carbon substituting for oxygen together with added hydrogen near the amorphous Al2O3/amorphous InGa3Zn2O8 interface, d_int = 1.0 Å (in a-InGa3Zn2O8, from interface #1) by HSE06 (remark: one site in one model; the passivant doesn't stay bonded at the defect; its depth differs with its charge) -> total spin magnetic moment (q = +2) 1 μ_B, largest Hirshfeld-projected spin on any one atom, an C atom, charge state +2 0.49 μ_B
the aqueous cleavage of the Ti-N bond of Ti(OOH)(OH)2-NHTi(OH)3 (a cluster model of titanium nitride in peroxide) by acid hydrolysis with H3O⁺, 3 further explicit waters, etchant at 1 mol/L, hydrolysis by ωB97M-V/SMD//B3LYP-D4 (remark: this method missed its lab check; the change with temperature is unreliable; the metal has fewer neighbors than in many solids, so may react far more easily than its film; the metal may hold too few waters; ωB97M-V's barriers on metals are below measured ones; forms with a further bridge, which can be much lower, were left out) -> maximum Gibbs energy rise from the reactants or any minimum to a later transition state at 80 °C 23.6 kJ mol⁻¹, common logarithm of the transition-state theory (TST) rate per bond per second in 1 molar etchant at 80 °C 9.4, maximum Gibbs energy rise from the reactants or any minimum to a later transition state at 160 °C 23.7 kJ mol⁻¹, common logarithm of the transition-state theory (TST) rate per bond per second in 1 molar etchant at 160 °C 10.1
c-In2O3, defect pair of a molybdenum substitutional on indium and a hydrogen interstitial defect (Mo_In–H_i), In site, CN = 6 (O), d_avg = 2.19 Å, M = 1 μB (q = +3), 2 μB (q = +2) by HISS (remark: the pair isn't bound at some charges; the host also self-traps holes; such values missed their lab check) -> emission FWHM at 0 K for hole capture in charge state +2 0.51 eV
hydroxylated hexagonal La2O3(0001), with 10.0 OH per nm², reaction OH* + aniline → NHPh* + H2O (surface group's replacement), 1.20 nm² cell by r²SCAN+rVV10 (remark: the product isn't quite the equation's) -> length of the newly formed La-N bond in the product 2.70 angstrom
clean C54-TiSi2(001), N atom (bonded to 2 C and Ta; N-C 1.43 to 1.45 Å, N-Ta 2.04 Å; one of 4 alike) of intact adsorbed Ta(NMe2)5, coverage 0.64 × 10¹⁴ cm⁻² by r²SCAN on r²SCAN+rVV10 geometries (remark: the thin slab distorts; the surface is metastable, as it has a lower form; at best metastable, as a reacted form is lower; the hole is probably overscreened in this small cell) -> Bader atomic charge q(N) in the core-hole final state, hole charge counted -1.20 e, screening electrons gained by the adsorbate with the core hole (Bader count, which overstates charge transfer) 0.43
B interstitial at the Σ5 (310)[001] symmetric tilt GB in fcc Cu, 1 B per 0.20 nm² of GB, tension ⊥ GB, 0 K, fixed lateral cell, 40-site bicrystal, min. lateral size 3.6 Å, GB–GB distance 12 Å by r2SCAN (remark: not checked against measurements; too small to tell from the scatter between runs) -> change in ideal tensile strength (ITS) with respect to the undoped grain boundary 8.2 %
diamond-cubic Ge (space group Fd-3m), Si on Ge's site next to interstitial H, at the measured lattice, charge 0, spin 1/2, about C3v symmetry, nucleus: Ge with 4 Ge at 2.44 to 2.45 Å, 7.66 Å from the atom with the most spin, mean of 3 alike by HSE06 (remark: this charge is never the stable one; probably depends on the cell's size; the isotropic part lacks core polarization) -> germanium-73 hyperfine tensor eigenvalue closest to zero -7.18 MHz, ⁷³Ge principal hyperfine coupling constant of intermediate magnitude -7.24 MHz, principal component of A(⁷³Ge) with the largest absolute value -7.74 MHz
fluorinated monoclinic ZrO2(-111), with 18.0 F per nm², reaction Zr(OCH3)3* + F* → Zr vacancy + ZrF(OCH3)3(g) at a top Zr atom (originally bonded to 6 F; already out on the surface, 6.4 Å from its lattice site), in a rebuilt form of the surface, 1.33 nm² cell by ωB97M-V//r²SCAN+rVV10 (remark: not checked against measurements; includes a rearrangement of the surface; the surface has many rebuilt forms, and lower ones may exist; the surface is metastable, as it has a lower form) -> energy required for desorption of the etch product 3.67 eV
elementary step RuO4* → RuO3* + O* on the Al termination of RuAl(100) at 16.7 nm⁻² H precoverage, periodic surface cell of 1.07 square nanometres by rev-vdW-DF2 (remark: the saddle has no imaginary mode on a rigid slab; the surface itself rearranges; the layer rearranges into a higher form than its reference, and a lower one may exist) -> ruthenium-oxygen distance in the activated complex (bond being broken) 2.76 angstrom, net QTAIM charge on the adsorbate in the transition state -5.48 e, zero-point vibrational energy correction to the forward reaction barrier -0.03 eV
otherwise H-passivated (110) surface of Si, band of the symmetric Si-Cl stretch of Cl bonded to Si (mixed with the motion of the slab's own bonds; Si-Si stretch of Si bonded to three Cl and Si; the lower in wavenumber of 2 such; one mode per cell) at the reacting site after the step SiCl4(g) → SiCl3* + Cl* (at two bonded surface atoms (bare Si and bare Si)), slab model with a cell area of 1.3 nm² by r²SCAN+rVV10 (remark: not checked against measurements; the product may have lower forms; less sure, as it couples to atoms that were held) -> out-of-plane IR intensity per cell 2.6 km/mol
amorphous Ga-Zn-O with Ga:Zn = 2:1, Ga atom (bonded to 5 O; 3.97 Å from the defect) at an O vacancy holding two H (charge 0; as two H on metals; the missing O was bonded to 2 Ga and 1 Zn; nearest metals Ga at 1.7 Å, Ga at 1.9 Å, Zn at 2.0 Å, Zn at 3.0 Å and Ga at 3.1 Å) by HSE06 on r²SCAN geometries (remark: such values missed their lab check; a learned potential made the glass) -> ⁷¹Ga NMR quadrupolar coupling parameter C_Q 15.6 MHz
polar orthorhombic (Pca21) ZrO2 with Sr on 6.25% of the cation sites and compensating vacancies on 3.12% of the O sites, clamped to the polar phase's (111) plane at 0% biaxial strain, in its own lowest orientation, one quasi-random Zr30Sr2O62 cell by LDA (remark: not checked against measurements) -> ΔE relative to the polar Pca2_1 film 0.0 meV per formula unit
substitutional Au on the W site in amorphous WSi2, mean of the per-site values by PBEsol on r²SCAN geometries (remark: not checked against measurements; a learned potential made the glass; some hops differ from the host atom's; sites were chosen for an easy hop of the host's atom) -> vacancy binding energy, E_b, with a neighbouring W vacancy (positive if attractive) 0.46 eV, vacancy-mechanism activation energy referenced to W self-diffusion, ΔE_m − E_b with E_b positive for attraction -1.79 eV
amorphous In-Ga-O with In:Ga = 1:1, Ga atom (bonded to 4 O at 1.83 to 1.88 Å) (the 2nd highest in coupling of 3 such), defect-free, melt-quenched sample 8 by r²SCAN with semicore states (remark: such values missed their lab check; a learned potential made the glass) -> ⁷¹Ga NMR quadrupolar coupling parameter C_Q 18.7 MHz
β-Si3N4 (space group P63/m), technetium substitutional on silicon (TcSi), charge +1, spin 1, about Cs symmetry, nucleus: Si with 4 N at 1.72 to 1.76 Å, 3.23 Å from the atom with the most spin, mean of 2 alike by HSE06 (remark: the isotropic part lacks core polarization) -> ²⁹Si isotropic hyperfine coupling constant -9.65 MHz, ²⁹Si dipolar hyperfine coupling T (A∥ = a_iso + 2T) -1.20 MHz
bare cubic TaN(100), distorted, surface Ta atom (bonded to 5 N, and to S of the adsorbate; 0.5 Å below the adsorbate-free surface's top heavy atom) beside reacted SOCl2 (split into OS (on Ta) and 2 × Cl (on Ta)), coverage 0.65 per nm² by RPBE ΔSCF on r²SCAN+rVV10 geometries (remark: its lab check passed, but had no case like this; the thin slab distorts; the surface is metastable, as it has a lower form; the slab is probably too thin, so it may be 0.4 eV off; other products may be lower) -> binding energy offset of the tantalum 4f7/2 photoemission peak from the substrate's own peak -0.35 eV
hydroxylated β-Ga2O3(010) surface with 5.8 terminal and 5.8 bridging OH groups per nm², C atom (in C2F3O2; bonded to 3 F and C) of the adsorbed product of the step OH* + CF3COOH → O2CCF3* + H2O, coverage 0.73 × 10¹⁴ cm⁻² by PBEsol ΔSCF on r²SCAN+rVV10 geometries (remark: its lab check passed, but had no case like this; the product may have lower forms) -> C 1s BE (vs. E_vac of the adsorbate-free surface, one-point calibration to experiment) 297.46 eV
amorphous Al2O3 on amorphous InGaZn4O7, O atom (bonded to 3 Al at 1.73 to 1.82 Å; 3.3 Å from the defect's centre; 4.1 Å into the amorphous Al2O3 from the interface) at an O vacancy with 2 N in place of 2 O beside it (charge +5; spin moment 1 μB; 0.9 Å into the amorphous Al2O3 from the interface) in a stack by HSE06 ΔSCF (remark: atoms' shifts narrowly missed their lab check; one small model of the interface; the mean of any spin-split line; includes a wider rearrangement of the stack; atoms move off their sites) -> O 1s XPS peak shift toward higher binding energy from the average position inside the amorphous Al2O3 before the defect is introduced 1.67 eV
Br-transfer step from adsorbed SiH2Br2 to the Mo(111) surface, SiH2Br2* → SiH2Br* + Br* by rev-vdW-DF2 (remark: this method missed its lab check; it probably has a faster way to split; the saddle is mainly another motion than the bond's breaking; further bonds break past the saddle) -> activation energy from the adsorbed reactant 0.02 eV, E_TS − E(gas-phase reactant) -0.87 eV
cubic MgO (space group Fm-3m), defect pair of a boron substitutional on magnesium and a hydrogen interstitial defect (B_Mg–H_i), charge +1, spin 1/2, about Cs symmetry, nucleus: B with 3 O at 1.47 to 1.51 Å, 1 H at 1.56 Å and 3 Mg at 2.49 to 2.52 Å, part of the defect and with the most spin by HSE06 (remark: this charge is never the stable one; in a test radical the isotropic part was over 25% off the all-electron value) -> smallest-magnitude principal value of the ¹¹B hyperfine tensor 310 MHz, intermediate-magnitude principal value of the ¹¹B hyperfine tensor 311 MHz, ¹¹B principal hyperfine component A_zz (largest in magnitude) 407 MHz, core-polarization correction to the ¹¹B Fermi-contact hyperfine coupling -31.7 MHz
O vacancy with added S near the interface of amorphous Al2O3 on β-Ga2O3(-201), 1.1 Å on the β-Ga2O3 side of interface 1 by HSE06 (remark: one site in one model) -> total spin magnetic moment (q = +2) 0.00 μ_B, distance from the S atom to its nearest bonded neighbor, O, in the +2 charge state 1.660 angstrom, atomic charge of S in the intrinsic atomic orbital basis, charge state +2 0.49 e
amorphous oxide with a metal composition of In:Ga:Zn = 2:1:3, O atom (bonded to 2 In, 1 Ga and 1 Zn at 1.88 to 2.26 Å), defect-free, melt-quenched sample 5 by LAK on r²SCAN geometries (remark: such values missed their lab check; a learned potential made the glass; the sign means little, as η is near 1) -> ¹⁷O QCC (C_Q) 1.76 MHz
intact N2 molecule in the interstitial space of amorphous In–Ga–Zn oxide (In/Ga/Zn = 3/1/2) by DD-PBE0 (remark: a learned potential made the glass; not checked against measurements; a lower hop is often missed; one hop doesn't show how mobile it is) -> standard deviation across sites adjoining voids of the lowest barrier height ΔE‡ for one-step relocation of N2 (net charge 0) 0.86 eV
bare Rh(111) surface, ordered monolayer of the carboxylic acid C12H24O3 (R-COOH → RCOO* + ½ H2, R = 11-hydroxyundecyl), packing density 5.36 molecules/nm², 1 per supercell by rev-vdW-DF2 (remark: not checked against measurements) -> per-molecule reaction energy ΔE_r (from the uncoated surface and gaseous reactant, ΔE_r < 0 favorable) -1.71 eV, monolayer formation energy per unit area from the uncoated surface and the gas (negative if favourable) -9.2 eV/nm², bare-surface work function Φ_0 5.46 eV